Q: What does r2SCAN+U+rVV10 give for TlFeCl4 (P21/m)?
A: The electron density of states mass is 17 m_e, the effective density of conduction states at 300 K is 1.7e+21 per cm³, the distance to the next conduction band of its spin is 0.00 eV, the hole mass is 3.4 m_e, the hole density of states mass is 5.6 m_e and the effective density of valence states at 300 K is 3.3e+20 per cm³.

Q: What does DFT (r2SCAN) give for Np(PO4)Cl (C2/m)?
A: The sizes of spin moments (with spin-orbit coupling, Np) is 2.46 μB.

Q: What does hybrid DFT (HSE06) give for C₁₀H₈Cl₂N₂OSV (P-1)?
A: The sizes of the largest moments within atomic spheres (V) is 0.67 μB and the sizes of the largest moments within atomic spheres (O) is 0.11 μB.

Task: estimate the DFT (r2SCAN) result for La5Fe2B6 (R-3m).
Answer: shear modulus 53.9 GPa, Young's modulus 124 GPa, Poisson ratio 0.15, density 6.38 g/cm³, hydrostatic bulk modulus 43.4 GPa and universal anisotropy index 2.8

Task: estimate the DFT (r2SCAN) result for LaSc₂Zn₃ (P4/mmm).
Answer: states at the Fermi level per eV per atom of its element (La 5d) 1.46, states at the Fermi level per eV per atom of its element (La 4f) 0.14, states at the Fermi level per eV per atom of its element (Sc 3d) 1.16 and states at the Fermi level per eV per atom of its element (Zn 3d) 0.018

Q: What does DFT (r2SCAN) give for BaLaNpO₆ (P-31c)?
A: The electrons per atom (filled shells, Np 6d) is 1.7, the band centre from the valence band top (filled shells, Np 6d) is -2.99 eV, the electrons per atom (filled shells, Np 5f) is 3.5, the band centre from the valence band top (filled shells, Np 5f) is -1.83 eV, the electrons per atom (filled shells, O 2p) is 4.6 and the band centre from the valence band top (filled shells, O 2p) is -1.79 eV.

Task: estimate the DFT (r2SCAN) result for MgHf₂Pd₃ (P-3m1).
Answer: states at Fermi level with spin-orbit coupling 0.59 per eV per atom

In experiments on NbS3 (type II, P21/m), the band gap is 0.38 eV (Peierls (CDW) gap 2Δ, below the Peierls transition, resistivity).
Task: estimate the hybrid DFT (HSE06) result for niobium trisulfide (P2₁/m).
Answer: calculated band gap 0.00 eV

Q: What does DFT (r2SCAN) give for Ca₃Co₄Ga₄ (I-43m)?
A: The colour CIELAB (L*) is 76, the colour CIELAB (a*) is 3, the colour CIELAB (b*) is 2 and the colour CIELAB (C*) is 3.

Q: What does DFT (r2SCAN) give for Rh(SO4)F (P-1)?
A: The distance to the next valence band is 0.05 eV.

Task: estimate the r2SCAN+rVV10 result for ordered CdTe₀.₇₅Se₀.₂₅ (Pmm2).
Answer: mean Bader basin volume (Cd) 24.0 Å³, mean Bader basin volume (Te) 44.0 Å³ and mean Bader basin volume (Se) 35.8 Å³

Task: estimate the DFT (r2SCAN) result for Sc₆SbP₂Se₃ (C2/m).
Answer: reflectance (450 nm) 32 %, reflectance (550 nm) 30 %, reflectance (633 nm) 30 % and reflectance (650 nm) 30 %